[PBEsol on rescaled r2SCAN geometries] aluminum [Fm-3m], Ru_Al-O_i pair, 108-site supercell, pair distance 2.23 Å, no shared host neighbors, O coordinated to 3 Al (remark: not checked against measurements; takes r2SCAN's k-mesh correction, which is too large for this functional): binding energy E_b (positive values indicate an attractive interaction) = -0.658 eV
[r2SCAN+rVV10] isolated Mo atom on suspended defect-free single-layer 2H-WSe2, strained 4% biaxially in tension (remark: this method missed its lab check): adsorption energy at the most stable site, relative to the isolated atom (positive = bound) = 3.27 eV, adsorption energy at the most stable site relative to bulk Mo, negative if more stable than the bulk = 2.72 eV